{"compound": "FeCu", "space_group": "P4/mmm", "system": "(110) surface, 8.7 Å film", "method": "PBEsol", "DOS near EF (about ±0.2 eV) [states/eV per atom]": 0.928, "spin polarisation of the electronic states near the Fermi level [%]": -62.44, "highest spin moment of any atom [Bohr magnetons]": 2.883}